bare InP(110) surface, I atom (bonded to In of the surface) of reacted SiH2I2 (split into H2ISi (on In and P) and I (on In)), coverage 0.68 per nm²; HSE06 ΔSCF on r²SCAN+rVV10 geometries (remark: its lab check passed, but had no case like this; other products may be lower); BE(I 3d5/2) relative to E_vac of the surface prior to adsorption (single-line experimental calibration): 623.76 eV
clean m-HfO₂(-111), I atom (bonded to 2 Hf of the surface) of reacted SiI4 (split into I3Si (on Hf and O) and I (on Hf)), coverage 0.76 per nm²; r²SCAN ΔSCF on r²SCAN+rVV10 geometries (remark: its lab check passed, but had no case like this; other products may be lower); BE(I 3d5/2) relative to E_vac of the surface prior to adsorption (single-line experimental calibration): 623.95 eV
pristine copper (111) substrate, I atom (bonded to 3 Cu of the surface; one of 3 alike) of reacted InI3 (split into In (on Cu) and 3 × I (on Cu)), coverage 1.14 per nm²; RPBE ΔSCF on r²SCAN+rVV10 geometries (remark: its lab check passed, but had no case like this; other products may be lower); BE(I 3d5/2) relative to the Fermi edge with single-line experimental calibration: 619.50 eV